Simulation summary

Q: What does r2SCAN give for the (201) facet of Ta6NiRh [#200] (no spin)?
A: The work function is 4.2 eV.